Simulation summary

Compound & Space group & Case & Theory & Remark & Result \\
\hline
(101) CoNi4Cu surface & No. 123 & film thickness 4.8 Å & DFT (PBEsol) & - & E_vac − EF 4.74 eV \\
MnFe4Co & No. 156 & - & MEAM (force field) & without LO-TO splitting & highest phonon wavenumber at q = 0 (without LO–TO splitting) 291 cm-1 \\